First-principles data

With HSE06, we obtain for the (B$_\text{Ga}$–V$_\text{Ga}$) defect complex in GaN (charge -2, spin 1/2, about C1 symmetry, nucleus: Ga with 4 N at 1.92 to 2.00 Å, 3.26 Å from the atom with the most spin) (remark: the isotropic part lacks core polarization) a ⁶⁹Ga isotropic hyperfine coupling of -5.85 MHz and a ⁶⁹Ga anisotropic hyperfine parameter b (A∥ = a + 2b) of 0.56 MHz.
Calculations on N$_\text{i}$ in beta-Ga$_{2}$O$_{3}$ (charge 0, spin 1/2, about C1 symmetry, nucleus: Ga with 6 O at 1.90 to 2.07 Å, 2.72 Å from the atom with the most spin) with DD-PBE0 on HSE06 geometries (remark: the isotropic part lacks core polarization) yield a ⁶⁹Ga isotropic hyperfine coupling of 123 MHz and a ⁶⁹Ga anisotropic hyperfine parameter b (A∥ = a + 2b) of 7.25 MHz.
Calculations on Zn$_\text{In}$ in InGaZnO$_{4}$ (space group P2/m) (Ga and Zn ordered in rows, charge 0, spin 1/2, on the In site with 6 O at a mean 2.19 Å, about C2h symmetry, nucleus: Ga with 5 O at 1.87 to 2.17 Å, 3.89 Å from the atom with the most spin, mean of 2 alike) with PBEsol on HSE06 geometries (remark: the isotropic part lacks core polarization) yield a ⁶⁹Ga isotropic hyperfine coupling of -6.16 MHz and a ⁶⁹Ga anisotropic hyperfine parameter b (A∥ = a + 2b) of -0.09 MHz.